Task: estimate the RPBE result for Ta3WC4 in P-1 (C2/m-ordered, unlike-pair fraction 42%) (remark: doubtful: it includes the strain energy of another functional's geometry).
Answer: energy relative to the C2/m order with 46% unlike pairs 2.517 meV/atom

Task: estimate the PET-MAD-S 1.6 (machine-learned potential) result for ordered Sc0.75In0.25N in C2/m (C2/m-ordered, unlike-pair fraction 38%).
Answer: energy relative to the C2/m order with 46% unlike pairs -1.410 meV/atom